DFT results

Task: estimate the DFT (r2SCAN) result for Ti3Au4Al [I4/mmm].
Answer: states at the Fermi level per eV per atom of its element (Ti 3d) 0.81, states at the Fermi level per eV per atom of its element (Au 5d) 0.085 and states at the Fermi level per eV per atom of its element (Al 3p) 0.20

Q: What does DFT (r2SCAN) give for AlAg2Sr8 [Cm]?
A: The states at the Fermi level per eV per atom of its element (Sr 4d) is 0.64, the states at the Fermi level per eV per atom of its element (Ag 4d) is 0.021 and the states at the Fermi level per eV per atom of its element (Al 3p) is 0.91.